DFT results

Ba<sub>2</sub>AgZn<sub>2</sub> [Amm2] | r2SCAN (remark: metallic, and in good metals electrons carry most of the heat) | K/μ 2.01 | longitudinal wave speed c<sub>L</sub> 2.71 km/s | transverse wave speed c<sub>T</sub> 1.48 km/s | mean sound speed 1.66 km/s | θ<sub>D</sub> 157 K | κ<sub>L</sub>,min 0.32 W/m·K
TaFeIrGa [F-43m] | r2SCAN (remark: metallic, and in good metals electrons carry most of the heat) | K/μ 2.79 | longitudinal wave speed c<sub>L</sub> 4.80 km/s | transverse wave speed c<sub>T</sub> 2.36 km/s | mean sound speed 2.65 km/s | θ<sub>D</sub> 325 K | κ<sub>L</sub>,min 0.90 W/m·K
Ba2AuZn [Amm2] | r2SCAN (remark: metallic, and in good metals electrons carry most of the heat) | K/μ 3.51 | longitudinal wave speed c<sub>L</sub> 2.26 km/s | transverse wave speed c<sub>T</sub> 1.03 km/s | mean sound speed 1.16 km/s | θ<sub>D</sub> 106 K | κ<sub>L</sub>,min 0.23 W/m·K
Zn<sub>2</sub>Sn<sub>2</sub>As<sub>3</sub>N [C2] | r2SCAN | K/μ 1.90 | longitudinal wave speed c<sub>L</sub> 4.70 km/s | transverse wave speed c<sub>T</sub> 2.61 km/s | mean sound speed 2.91 km/s | θ<sub>D</sub> 311 K | κ<sub>L</sub>,min 0.71 W/m·K
Zr<sub>3</sub>Co<sub>2</sub>Cu<sub>3</sub> [P-62m] | r2SCAN (remark: metallic, and in good metals electrons carry most of the heat) | K/μ 2.59 | longitudinal wave speed c<sub>L</sub> 5.06 km/s | transverse wave speed c<sub>T</sub> 2.56 km/s | mean sound speed 2.87 km/s | θ<sub>D</sub> 341 K | κ<sub>L</sub>,min 0.90 W/m·K
CaY<sub>7</sub> [Fm-3m] | r2SCAN (remark: metallic, and in good metals electrons carry most of the heat) | K/μ 1.53 | longitudinal wave speed c<sub>L</sub> 4.14 km/s | transverse wave speed c<sub>T</sub> 2.45 km/s | mean sound speed 2.71 km/s | θ<sub>D</sub> 248 K | κ<sub>L</sub>,min 0.47 W/m·K
NiSi<sub>64</sub> [R-3m] | r2SCAN | K/μ 1.44 | longitudinal wave speed c<sub>L</sub> 8.88 km/s | transverse wave speed c<sub>T</sub> 5.33 km/s | mean sound speed 5.90 km/s | θ<sub>D</sub> 648 K | κ<sub>L</sub>,min 1.5 W/m·K
Gd<sub>3</sub>Cu<sub>4</sub>Ge<sub>4</sub> [Immm] | r2SCAN (remark: metallic, and in good metals electrons carry most of the heat) | K/μ 1.49 | longitudinal wave speed c<sub>L</sub> 4.77 km/s | transverse wave speed c<sub>T</sub> 2.84 km/s | mean sound speed 3.15 km/s | θ<sub>D</sub> 358 K | κ<sub>L</sub>,min 0.85 W/m·K
HfPd6In [P4/mmm] | r2SCAN (remark: metallic, and in good metals electrons carry most of the heat) | K/μ 2.43 | longitudinal wave speed c<sub>L</sub> 4.70 km/s | transverse wave speed c<sub>T</sub> 2.43 km/s | mean sound speed 2.72 km/s | θ<sub>D</sub> 322 K | κ<sub>L</sub>,min 0.84 W/m·K
Sc<sub>4</sub>AsSe<sub>4</sub> [I4/m] | r2SCAN (remark: metallic, and in good metals electrons carry most of the heat) | K/μ 1.45 | longitudinal wave speed c<sub>L</sub> 5.23 km/s | transverse wave speed c<sub>T</sub> 3.14 km/s | mean sound speed 3.47 km/s | θ<sub>D</sub> 366 K | κ<sub>L</sub>,min 0.80 W/m·K
Ca<sub>3</sub>Mg<sub>5</sub> [Cmmm] | r2SCAN (remark: metallic, and in good metals electrons carry most of the heat) | K/μ 1.82 | longitudinal wave speed c<sub>L</sub> 5.33 km/s | transverse wave speed c<sub>T</sub> 3.00 km/s | mean sound speed 3.34 km/s | θ<sub>D</sub> 323 K | κ<sub>L</sub>,min 0.67 W/m·K
RbDy2CuSe4 [Cmcm] | r2SCAN+rVV10 | K/μ 1.79 | longitudinal wave speed c<sub>L</sub> 3.81 km/s | transverse wave speed c<sub>T</sub> 2.16 km/s | mean sound speed 2.40 km/s | θ<sub>D</sub> 242 K | κ<sub>L</sub>,min 0.52 W/m·K
TiNbMn<sub>2</sub> [Fm-3m] | r2SCAN (remark: metallic, and in good metals electrons carry most of the heat) | K/μ 2.40 | longitudinal wave speed c<sub>L</sub> 6.16 km/s | transverse wave speed c<sub>T</sub> 3.19 km/s | mean sound speed 3.57 km/s | θ<sub>D</sub> 444 K | κ<sub>L</sub>,min 1.2 W/m·K
AgMgVO<sub>4</sub> [I-4] | r2SCAN | K/μ 3.92 | longitudinal wave speed c<sub>L</sub> 4.63 km/s | transverse wave speed c<sub>T</sub> 2.02 km/s | mean sound speed 2.28 km/s | θ<sub>D</sub> 272 K | κ<sub>L</sub>,min 0.78 W/m·K
MgMn2Au4Al [P4/mmm] | r2SCAN (remark: metallic, and in good metals electrons carry most of the heat) | K/μ 3.49 | longitudinal wave speed c<sub>L</sub> 3.69 km/s | transverse wave speed c<sub>T</sub> 1.68 km/s | mean sound speed 1.89 km/s | θ<sub>D</sub> 221 K | κ<sub>L</sub>,min 0.60 W/m·K
CrAl<sub>3</sub> [C2/m] | r2SCAN (remark: metallic, and in good metals electrons carry most of the heat) | K/μ 1.30 | longitudinal wave speed c<sub>L</sub> 7.25 km/s | transverse wave speed c<sub>T</sub> 4.47 km/s | mean sound speed 4.93 km/s | θ<sub>D</sub> 598 K | κ<sub>L</sub>,min 1.5 W/m·K
Ti2Pt9Ga [P4/mmm] | r2SCAN (remark: metallic, and in good metals electrons carry most of the heat) | K/μ 2.51 | longitudinal wave speed c<sub>L</sub> 4.65 km/s | transverse wave speed c<sub>T</sub> 2.37 km/s | mean sound speed 2.66 km/s | θ<sub>D</sub> 321 K | κ<sub>L</sub>,min 0.86 W/m·K
SrMg<sub>2</sub>Ir<sub>2</sub>B [P4/mmm] | r2SCAN (remark: metallic, and in good metals electrons carry most of the heat) | K/μ 1.49 | longitudinal wave speed c<sub>L</sub> 4.71 km/s | transverse wave speed c<sub>T</sub> 2.80 km/s | mean sound speed 3.10 km/s | θ<sub>D</sub> 348 K | κ<sub>L</sub>,min 0.82 W/m·K
AlSnO3 [P-31m] | r2SCAN | K/μ 2.34 | longitudinal wave speed c<sub>L</sub> 6.27 km/s | transverse wave speed c<sub>T</sub> 3.27 km/s | mean sound speed 3.66 km/s | θ<sub>D</sub> 454 K | κ<sub>L</sub>,min 1.2 W/m·K
Hf<sub>3</sub>PdAu<sub>2</sub>Al<sub>3</sub> [P-62m] | r2SCAN (remark: metallic, and in good metals electrons carry most of the heat) | K/μ 2.01 | longitudinal wave speed c<sub>L</sub> 4.73 km/s | transverse wave speed c<sub>T</sub> 2.59 km/s | mean sound speed 2.89 km/s | θ<sub>D</sub> 329 K | κ<sub>L</sub>,min 0.81 W/m·K
TiTaRh [Cmcm] | r2SCAN (remark: metallic, and in good metals electrons carry most of the heat) | K/μ 2.70 | longitudinal wave speed c<sub>L</sub> 5.13 km/s | transverse wave speed c<sub>T</sub> 2.55 km/s | mean sound speed 2.87 km/s | θ<sub>D</sub> 340 K | κ<sub>L</sub>,min 0.90 W/m·K
Sm<sub>3</sub>NiGaS<sub>7</sub> [P6<sub>3</sub>] | r2SCAN | K/μ 1.88 | longitudinal wave speed c<sub>L</sub> 4.62 km/s | transverse wave speed c<sub>T</sub> 2.58 km/s | mean sound speed 2.87 km/s | θ<sub>D</sub> 309 K | κ<sub>L</sub>,min 0.71 W/m·K
BaSrO2 [P4/mmm] | r2SCAN | K/μ 1.82 | longitudinal wave speed c<sub>L</sub> 5.11 km/s | transverse wave speed c<sub>T</sub> 2.88 km/s | mean sound speed 3.20 km/s | θ<sub>D</sub> 355 K | κ<sub>L</sub>,min 0.84 W/m·K
MnVTe<sub>3</sub> [P2<sub>1</sub>/m] | r2SCAN+rVV10 (remark: metallic, and in good metals electrons carry most of the heat) | K/μ 1.90 | longitudinal wave speed c<sub>L</sub> 3.53 km/s | transverse wave speed c<sub>T</sub> 1.96 km/s | mean sound speed 2.19 km/s | θ<sub>D</sub> 222 K | κ<sub>L</sub>,min 0.48 W/m·K
CuPd<sub>3</sub>F<sub>9</sub> [Cc] | r2SCAN | K/μ 1.93 | longitudinal wave speed c<sub>L</sub> 3.21 km/s | transverse wave speed c<sub>T</sub> 1.78 km/s | mean sound speed 1.98 km/s | θ<sub>D</sub> 240 K | κ<sub>L</sub>,min 0.63 W/m·K
Ta<sub>2</sub>Pd<sub>9</sub>Al [P4/mmm] | r2SCAN (remark: metallic, and in good metals electrons carry most of the heat) | K/μ 2.50 | longitudinal wave speed c<sub>L</sub> 5.07 km/s | transverse wave speed c<sub>T</sub> 2.59 km/s | mean sound speed 2.90 km/s | θ<sub>D</sub> 350 K | κ<sub>L</sub>,min 0.94 W/m·K
Cu2InGaTe4 [I-42m] | r2SCAN+rVV10 | K/μ 2.25 | longitudinal wave speed c<sub>L</sub> 3.81 km/s | transverse wave speed c<sub>T</sub> 2.01 km/s | mean sound speed 2.25 km/s | θ<sub>D</sub> 220 K | κ<sub>L</sub>,min 0.47 W/m·K
Nb<sub>2</sub>AuSn [P4/mmm] | r2SCAN (remark: metallic, and in good metals electrons carry most of the heat) | K/μ 3.51 | longitudinal wave speed c<sub>L</sub> 4.55 km/s | transverse wave speed c<sub>T</sub> 2.07 km/s | mean sound speed 2.33 km/s | θ<sub>D</sub> 263 K | κ<sub>L</sub>,min 0.69 W/m·K
Tm<sub>5</sub>Ru<sub>2</sub> [C2/c] | r2SCAN (remark: metallic, and in good metals electrons carry most of the heat) | K/μ 2.32 | longitudinal wave speed c<sub>L</sub> 3.28 km/s | transverse wave speed c<sub>T</sub> 1.72 km/s | mean sound speed 1.92 km/s | θ<sub>D</sub> 197 K | κ<sub>L</sub>,min 0.45 W/m·K
rubidium manganese bromide (RbMnBr<sub>3</sub>) [P6<sub>3</sub>cm] | r2SCAN+U+rVV10 | K/μ 2.89 | longitudinal wave speed c<sub>L</sub> 2.60 km/s | transverse wave speed c<sub>T</sub> 1.26 km/s | mean sound speed 1.42 km/s | θ<sub>D</sub> 135 K | κ<sub>L</sub>,min 0.29 W/m·K
LaPtGa2Ge [I4mm] | r2SCAN (remark: metallic, and in good metals electrons carry most of the heat) | K/μ 2.10 | longitudinal wave speed c<sub>L</sub> 4.19 km/s | transverse wave speed c<sub>T</sub> 2.26 km/s | mean sound speed 2.53 km/s | θ<sub>D</sub> 276 K | κ<sub>L</sub>,min 0.66 W/m·K
HfFe<sub>6</sub>Si<sub>6</sub> [P6/mmm] | r2SCAN (remark: metallic, and in good metals electrons carry most of the heat) | K/μ 1.44 | longitudinal wave speed c<sub>L</sub> 6.83 km/s | transverse wave speed c<sub>T</sub> 4.10 km/s | mean sound speed 4.54 km/s | θ<sub>D</sub> 582 K | κ<sub>L</sub>,min 1.6 W/m·K